alpha-arsenic telluride, uniaxially strained by -4.5% along [001], zero transverse strain | r²SCAN+D3(BJ) | computed energy gap: 0.41 eV [measured: unstrained As2Te3 (monoclinic, C2/m): band gap 1.0 eV (0 K)]
LaLu₂In (space group P4/mmm) | HSE12s | computed energy gap: 0.00 eV
CaZn₄Te₅ (space group I4̄m2) | DFT-HSE06 | computed energy gap: 2.12 eV
HfSn₂S₄Se₂ (space group Cm) | DD-r²SCANH | computed energy gap: 1.38 eV